DFT results

According to RPBE//r2SCAN+rVV10, the etch step *Hf + *OH + HF(g) + H2O(g) → *Hf-F + H2O(g) + H2O(g) (HF turning OH into H2O, with H2O as the proton's relay) on aminated m-HfO<sub>2</sub>(001) (3.8 bridging NH<sub>2</sub>/nm², 3.8 bridging OH/nm²) (1.06 nm² supercell) (remark: not checked against measurements; a barrierless path may exist; the surface is metastable, as it has a lower form) has an intrinsic activation energy (relative to the adsorbed reactant) of 0.19 eV and an E<sub>TS</sub> − E<sub>separated</sub> reactants of -0.03 eV.
At the r2SCAN+rVV10 level, tetragonal (P42/nmc) HfO<sub>2</sub> doped with 6.25 at.% Ce (cation basis) (epitaxial constraint: polar phase (001), biaxial strain -1%, orientation of lowest energy for this phase, 1 SQS, Hf<sub>30</sub>Ce<sub>2</sub>O<sub>64</sub>) (remark: this method missed its lab check) shows an energy relative to the polar o-phase (Pca2_1) film of 67.4 meV per formula unit.
According to harmonic transition-state theory on RPBE//rev-vdW-DF2, AlH<sub>2</sub>I* → AlH<sub>2</sub>* + I* on Cu(111) has a log10 k<sub>f</sub>(200 °C) in s⁻¹ of 11.7, a log10 k<sub>f</sub>(300 °C) in s⁻¹ of 11.8, a log10 k<sub>f</sub>(400 °C) in s⁻¹ of 12.0, a log10 of the reverse rate constant in s⁻¹ at 300 °C, per site at unit coverages of 12.1 and a log10 of the reactive sticking coefficient at 300 °C of 0.0.
At the r²SCAN level, an O atom (bonded to 3 In and 1 Zn; 3.26 Å from the defect) at interstitial H (charge +1; as a hydroxyl; nearest metals In at 2.3 Å, Zn at 2.4 Å, Zn at 2.4 Å, Ga at 2.7 Å and In at 2.8 Å) in amorphous phase of InGaZnO<sub>4</sub> (3 K/ps quench) (remark: not checked against measurements; a learned potential made the glass; includes a lasting rearrangement of the glass; without the cell's charged background, about 0.2 eV higher per unit of positive charge; with the core hole its sign may differ) shows an initial-state chemical shift of the O 1s binding energy from its mean in the defect-free film of -0.05 eV and an initial-state O 1s core-level binding energy shift relative to the same atom in the defect-free structure of 0.10 eV.
At the r2SCAN-D4//ωB97X-D3(BJ) level, the fragmentation of gaseous In(SiH<sub>3</sub>)<sub>2</sub> into In(SiH<sub>3</sub>) and SiH<sub>3</sub>⁻ upon electron capture (remark: not checked against measurements) shows a 0 K thermochemical threshold energy of 0.03 eV.
According to r2SCAN ΔSCF on r2SCAN+rVV10 geometries, a surface O atom (bonded to H and 2 Al; donating an H bond to O; 2.5 Å below the adsorbate-free surface's top heavy atom) beside intact adsorbed InMe3 on amorphous Al<sub>2</sub>O<sub>3</sub> surface with OH at an areal density of 7.2 nm⁻² (surface concentration Γ = 0.90 nm⁻²) (remark: its lab check passed, but had no case like this; one small patch, and a learned potential made the glass; the surface is metastable, as it has a lower form; at best metastable, as a reacted form is lower; a bond of the surface opens) has an O 1s core ionization energy (relative to the vacuum level of the surface with no adsorbate, calibrated using one experimental peak) of 537.78 eV, an O 1s chemical shift referenced to the substrate's own O 1s line of 1.75 eV, an initial-state contribution to the O 1s core-level shift relative to the substrate peak of 1.27 eV and a ΔBE_final(O 1s) vs. substrate peak of 0.48 eV.
At the CCSD(T)-corrected RPA+rSE//r2SCAN+rVV10 level, HCl on alpha-cristobalite SiO<sub>2</sub>(101) bearing 4.9 surface OCH<sub>3</sub> groups per nm² (non-dissociative adsorption, θ = 0.61 nm⁻²) (remark: not checked against measurements) shows an E<sub>ad</sub> (negative values indicate attraction to the surface) of -0.32 eV.
According to HISS, Au<sub>i</sub> in silicon (total spin moment of 0 μB in the +1 charge state and 1 μB in the 0 charge state) (remark: one charge is never the lowest (negative U)) has a mass-weighted atomic displacement between the relaxed +1 and 0 charge states of 16.40 amu^½ Å and a largest single-atom relaxation between charge states +1 and 0 of 1.14 angstrom.
At the RPBE//rev-vdW-DF2 level, atomic Cu adsorbed on Al-terminated θ-CuAl2(001) precovered with 2.7 Al per nm² (supercell area of 1.46 nm²) (remark: the same calculation in rev-vdW-DF2 missed its lab check on clean surfaces; the surface itself rearranges) shows a change in adsorption energy relative to the clean surface (positive = weaker binding) of -0.64 eV.
According to ωB97X-D3(BJ), the protonolysis reaction TaF<sub>5</sub>(g) + HCl(g) → TaClF<sub>4</sub>(g) + HF(g) has a Ta–F interatomic distance for the bond that reacts in the first reactant of 1.85 angstrom, a BO_Mayer(Ta–F) of the reacting bond in reactant 1 of 1.07, a first reactant's Hirshfeld charge on tantalum of 1.04 e, a length of the hydrogen–chlorine bond that reacts in the second reactant of 1.28 angstrom and a Mayer bond order of the reacting H-Cl bond in the second reactant of 0.99.
According to r2SCAN+rVV10, B<sub>2</sub>H<sub>6</sub> adsorbed on the Ru(0001)(2×2)-O surface with O in hcp hollows at 1/4 ML (non-dissociative adsorption, θ = 0.99 nm⁻²) (remark: at best metastable, as a reacted form is lower in r2SCAN+rVV10) has a minimum B-Ru distance between adsorbate B and surface Ru of 2.60 angstrom, a minimum H-Ru distance between adsorbate H and surface Ru of 1.77 angstrom and a largest adsorption-induced change in B-H bond length of 0.076 angstrom.
According to B2GP-PLYP-D3(BJ)//ωB97X-D3(BJ), Ir(C<sub>2</sub>H<sub>4</sub>)(CO)(g) dissociating to Ir(CO)(g) and C<sub>2</sub>H<sub>4</sub>(g) (remark: not checked against measurements) has a dissociation energy at 0 K of 1.71 eV.